Calculated properties

We ran DFT-PBEsol on a neutral Ti vacancy (next to 5 Al, 7 Cu and 4 Ti) in TiCuAl (Amm2) (36-atom cell, from the pure elements) and found that its defect formation enthalpy ΔH_f is 2.5 eV.
When a neutral vanadium-on-Nb antisite defect in TiNbV4 (F-43m) (24-atom cell, μ_i = μ_i(pure element)) is calculated with hybrid DFT (HSE06) (remark: doubtful: it includes the strain energy of another functional's geometry), the defect formation enthalpy ΔH_f is 0.5 eV.
We ran OFR2 on the neutral O interstitial in Mg2Rh4SnGe (P4/mmm) (32-atom cell, μ_i = μ_i(pure element)) (remark: doubtful: it includes the strain energy of another functional's geometry) and found that its defect formation enthalpy ΔH_f is -0.4 eV.
When a neutral Zr vacancy (site 2 of 2) in Zr3Cr2N5 (C2/m) (30-atom cell, from the pure elements) is calculated with PET-OMat-S (machine-learned potential), the defect formation enthalpy ΔH_f is 2.4 eV.